Computed values

* Si5GeN8 (space group I-4): DFT (PBEsol) bulk modulus 250 GPa